Calculated properties

We ran rev-vdW-DF2 on the band of the antisymmetric Si-O stretch of O bonded to two Si (one mode per cell) at the reacting site before the step O-SiH3* + H2O → O-SiH2(OH)* + H2 (earlier: SiH3(NiPr2) binds at O-H and loses NiPr2 as HNiPr2) on α-cristobalite SiO2(101) with a single-silanol density of 4.9 nm⁻² (cell area 1.6 nm²) (remark: such values missed their lab check in r2SCAN+rVV10) and found that its harmonic frequency ω is 1121 1/cm. We ran harmonic transition-state theory on r2SCAN+rVV10//rev-vdW-DF2 on the reaction Ir(C2H4)2(acac)* → Ir(CH3C(O)CC(CH3)O)(C2H4)2* + H* on Ir(111) precovered with 2.5 acac per nm² (1.61 nm² cell, acac: acetylacetonate) (remark: the same calculation in rev-vdW-DF2 missed its lab check on clean surfaces' barriers; the barrier may be far too high, as the path may not begin at the reactant's lowest pose; any barrier to entering the layer is left out; may be too fast, as any rise to the separated fragments isn't counted) and found that its common logarithm of the reaction probability per surface collision from the gas phase at 300 °C, layer blocking not included is -5.0. We ran HSE06 on the point defect Mn_Si in zincblende Si0.5Ge0.5 (an ordered alloy, charge +1, spin 1, about Td symmetry, nucleus: Si with 4 Ge at 2.40 Å, 6.79 Å from the atom with the most spin, mean of 12 alike) (remark: may be spin-contaminated; the isotropic part lacks core polarization) and found that its A_iso(²⁹Si) is -0.44 MHz and its ²⁹Si dipolar hyperfine coupling T (A∥ = a_iso + 2T) is 0.19 MHz. We ran rev-vdW-DF2 with HSE06 band edges on the point defect Ag_Mg in cubic ordered Mg0.25Zn0.75Se [P-43m, no. 215] (atomically ordered alloy, each species in equilibrium with its pure elemental phase) (remark: not checked against measurements) and found that its formation energy with the Fermi level at midgap is 2.90 eV and its defect charge state q (EF at midgap) is -1 e. We ran RPBE at r2SCAN's lattice on interstitial C in zinc-blende GaAs [F-43m] (charge +1, C2v symmetry, local vibrational mode: the 2nd highest of 2) and found that its harmonic wavenumber for a supercell of 64 lattice sites with single-k-point sampling is 763 1/cm. When Co in fcc Cu (at the Σ3 (112)[1-10] STGB) (replacing Cu, 3.19 solute atoms per nm²) is calculated with PBEsol + Landauer transport (remark: the same calculation in r2SCAN missed its lab check on pure metals' clean boundaries; the solute hardly binds there; the solute's site lies off the boundary plane; the functionals differ widely on the added resistance; what a magnetic solute adds depends strongly on the functional; may not be converged), the spin-up specific resistance is 0.250 fΩ m² and the spin-down resistance-area product is 1.51 fΩ m². When the initially bare Cu2O(111) surface at HBr coverage of 7.3 nm⁻² (1.24 nm² surface cell) is calculated with r2SCAN+rVV10 (remark: a rebuilt layer, which a real surface needn't reach), the surface-modification-induced change in vacuum level relative to the electrostatic potential at the slab center is 0.14 eV. We ran r2SCAN on GaSb [F-43m] (in hydrostatic tension) and found that its Ga-Sb bond length (most elongated bond) at an average linear strain of 0% is 2.657 Å, its Ga-Sb bond length (most elongated bond) at an average linear strain of 0.8% is 2.678 Å, its Ga-Sb bond length (most elongated bond) at an average linear strain of 2% is 2.710 Å, its Ga-Sb bond length (most elongated bond) at an average linear strain of 4% is 2.763 Å, its Ga-Sb bond length (most elongated bond) at an average linear strain of 6% is 2.816 Å and its Ga-Sb bond length (most elongated bond) at an average linear strain of 8% is 2.869 Å. We ran PBEsol ΔSCF on r2SCAN+rVV10 geometries on a surface Pt atom (bonded to 9 Pt, and to C of the adsorbate; 1.0 Å below the adsorbate-free surface's top heavy atom; one of 2 alike) beside the adsorbed product of the step Ru(dmbd)(CO)3 → C9H9O3Ru* + H* (Ru(dmbd)(CO)3 dissociates at a C-H bond of one of the diene's methyls; dmbd = 2,3-dimethylbutadiene) on 0.25 ML O(fcc)/Pt(111)-(2×2) (adsorption density 0.94 nm⁻²) (remark: its lab check passed, but had no case like this; the program warned about the relaxation's electronic state; the product may have lower forms) and found that its BE(Pt 4f7/2) relative to the Fermi edge with single-line experimental calibration is 71.26 eV and its Pt 4f7/2 BE shift from the substrate signal is 0.19 eV. We ran HSE06 at r2SCAN's lattice on Al_Zn–Al_Zn in zincblende zinc telluride (charge 0, Cs symmetry, local vibrational mode: the highest of 5, shared by the defect's Al and Al) and found that its harmonic wavenumber for a supercell of 64 lattice sites with single-k-point sampling is 393 1/cm. We ran PBEsol on r2SCAN geometries on Pt_W substitutional defect in amorphous W2C (average over sites) (remark: not checked against measurements; a learned potential made the glass; only 1 site gave a value; sites were chosen for an easy hop of the host's atom) and found that its Eb(solute–V_W), neighbouring pair, positive for attraction is -0.78 eV, its barrier to jump into a neighbouring W vacancy is 0.95 eV and its vacancy-hop activation energy relative to W self-diffusion (migration barrier difference minus binding energy) is 0.78 eV. We ran PBEsol on Ti substituting for W at the coincidence interface of tetragonal WSi2(110) with Ti-terminated TiN(111) (1 solute per 0.71 nm², 4:9 surface unit cell match, twist angle 0.2°, TiN strain 1.2% and 0.4%) (remark: not checked against measurements; an idealized interface, with no sites tried inside the TiN) and found that its min E_seg vs. substitutional solute in bulk WSi2 (E_seg < 0: segregation favored) is -0.01 eV. We ran harmonic transition-state theory on r2SCAN+rVV10//rev-vdW-DF2 on the reaction Al(CH3)3* → Al(CH3)2* + CH3* on Al-terminated θ-CuAl2(001) precovered with 2.2 Me-amd per nm² (1.83 nm² cell, Me-amd: N,N'-dimethylacetamidinate) (remark: the same calculation in rev-vdW-DF2 missed its lab check on clean surfaces' barriers; the layer has a lower arrangement that the search missed) and found that its base-10 logarithm of the forward reaction rate constant in s⁻¹ at 200 °C is 6.6, its base-10 logarithm of the forward reaction rate constant in s⁻¹ at 300 °C is 7.4, its base-10 logarithm of the forward reaction rate constant in s⁻¹ at 400 °C is 8.0, its log10(k_rev/s⁻¹) at 300 °C, per site at unit coverages is 6.2 and its common logarithm of the reaction probability per surface collision from the gas phase at 300 °C, layer blocking not included is -0.1. We ran r2SCAN on the 11 O atoms (those within 4 Å of the defect) at an O vacancy (charge +2; the missing O was bonded to 1 In, 1 Ga and 2 Zn; nearest metals Zn at 1.9 Å, Ga at 2.2 Å, In at 2.6 Å, Zn at 2.7 Å and Zn at 3.0 Å) in low-density amorphous InGaZnO4 (4.75 g/cm³) (remark: not checked against measurements; a learned potential made the glass; includes a lasting rearrangement of the glass; without the cell's charged background, about 0.2 eV higher per unit of positive charge) and found that its mean O 1s ΔBE (initial state, same atoms, defective minus defect-free) is -0.10 eV. When Ti_Hf–Sc_Hf in polar orthorhombic hafnium oxide [Pca21, no. 29] (charge 0, spin 1/2, about C1 symmetry, nucleus: Hf with 7 O at 2.03 to 2.26 Å, 4.65 Å from the atom with the most spin) is calculated with HSE06 (remark: hardly checked against measurements for such a metal; a lower, rearranged state exists; the electron may be partly the host's own; the isotropic part lacks core polarization), the principal component of A(¹⁷⁷Hf) with the smallest absolute value is 2.14 MHz, the ¹⁷⁷Hf principal hyperfine coupling constant (middle by magnitude) is 2.19 MHz and the largest-magnitude principal value of the ¹⁷⁷Hf hyperfine tensor is 4.76 MHz. We ran r2SCAN+rVV10 on the band of the bend of OH bonded to three Al (mixed with the antisymmetric Al-O stretch of OH bonded to three Al; the lower in wavenumber of 2 such; 7 modes per cell) on α-Al2O3(0001) (hydroxylated, terminal OH: 5.1 nm⁻², bridging OH: 5.1 nm⁻²) (cell area 1.4 nm²) (remark: such values missed their lab check in r2SCAN+rVV10) and found that its harmonic vibrational frequency (intensity-weighted average) is 695 1/cm and its harmonic freq. (deuterated, H → D) is 564 1/cm. When gaseous RuH(PF3) (name: hydrido(trifluorophosphine)ruthenium) is calculated with binary-encounter-Bethe (BEB) theory on G0W0 levels//ωB97X-D3(BJ) (remark: not checked against measurements), the total electron impact ionisation cross-section at 50 eV is 12.6 Å², the total electron impact ionisation cross-section at 70 eV is 13.7 Å², the total electron impact ionisation cross-section at 100 eV is 13.7 Å², the total electron impact ionisation cross-section at 200 eV is 11.6 Å², the total electron impact ionisation cross-section at 500 eV is 7.25 Å² and the total electron impact ionisation cross-section at 1000 eV is 4.51 Å². We ran r2SCAN+rVV10 on the point defect Mg_i in monoclinic BiSbTe3 [P2/m, no. 10] (chemically ordered alloy) and found that its Bader charge of the Mg atom in charge state +2 is 1.62 e. When the point defect Cd_C in cubic titanium carbide (TiC) [Fm-3m, no. 225] is calculated with r2SCAN, the q_Bader(Cd) is -0.19 e, the Cd magnetic moment is 0 Bohr magnetons, the relaxation volume is 16.6 Å^3, the d_min(Cd-Ti) is 2.46 Å and the d_min(Cd-C) is 3.06 Å. We ran PBEsol on r2SCAN geometries on Pt diffusing by the vacancy mechanism in hexagonal rhenium (Re) [P63/mmc, no. 194] (occupying the Re lattice site, associated with a missing Re atom) (remark: not checked against measurements) and found that its activation energy for migration in three dimensions is 2.32 eV, its peak energy of the highest impurity–vacancy exchange step, measured from the most strongly bound impurity–vacancy pair is 2.32 eV and its solute–vacancy binding energy (positive = attractive) is 0.12 eV. We ran rev-vdW-DF2 on Al(CH3)/RuAl(110), Al/Ru-terminated surface (surface cell area 1.01 nm²) and found that its work function at an adsorbate density of 1.0 nm⁻² is 4.72 eV, its adsorbate Bader charge, averaged over the adlayer, at 1.0 adsorbates/nm² is 1.04 e, its work function at an adsorbate density of 6.9 nm⁻² is 4.61 eV, its adsorbate Bader charge, averaged over the adlayer, at 6.9 adsorbates/nm² is 1.06 e, its work function at an adsorbate density of 7.9 nm⁻² is 4.64 eV and its adsorbate Bader charge, averaged over the adlayer, at 7.9 adsorbates/nm² is 1.08 e. When one Sc atom on free-standing pristine monolayer InSe is calculated with r2SCAN+rVV10 (remark: this method missed its lab check; a lower state that displaces an atom of the sheet isn't counted), the adsorption energy at the most stable site, relative to the isolated atom (positive = bound) is 3.18 eV and the energy at the most stable site relative to bulk Sc is 1.02 eV. When the reaction cyclo[CH(Si)CHCHCHCH]* → (Cp)* + Si* on Co/Si-terminated CoSi2(110) is calculated with harmonic transition-state theory on rev-vdW-DF2 (remark: this method missed its lab check on barriers), the base-10 logarithm of the forward reaction rate constant in s⁻¹ at 200 °C is 6.1, the base-10 logarithm of the forward reaction rate constant in s⁻¹ at 300 °C is 7.2, the base-10 logarithm of the forward reaction rate constant in s⁻¹ at 400 °C is 8.1 and the log10(k_rev/s⁻¹) at 300 °C, per site at unit coverages is 8.5. We ran PBEsol on vacancy-assisted diffusion of substitutional Ti on Be sites in wurtzite beryllium oxide (path: the lowest for long-range travel within one plane, charge 0) (remark: not checked against measurements) and found that its diffusion energy barrier is 2.27 eV.